DFT results

- BHBr(ads) → BH(ads) + Br(ads) on the Mo(321) surface: harmonic transition-state theory on RPBE//rev-vdW-DF2 log10 kf(200 °C) in s⁻¹ 12.5, log10 kf(300 °C) in s⁻¹ 12.5, log10 kf(400 °C) in s⁻¹ 12.5, log10 of the reverse rate coefficient in s⁻¹ per surface site at 300 °C, for unit coverages of the reacting species -3.4
- reaction Ru(EtCp)(dmpd)* → Ru(dmpd)* + (EtCp)* on Ru(10-15), dmpd: 2,4-dimethylpentadienyl: harmonic transition-state theory on rev-vdW-DF2 (remark: this method missed its lab check on barriers; DFT didn't follow the whole path; an earlier saddle may be higher) log10 kf(200 °C) in s⁻¹ 13.0, log10 kf(300 °C) in s⁻¹ 13.1, log10 kf(400 °C) in s⁻¹ 13.1, log10 of the reverse rate coefficient in s⁻¹ per surface site at 300 °C, for unit coverages of the reacting species -2.9, log10 of the probability of reaction per surface impingement from the gas at 300 °C 0.0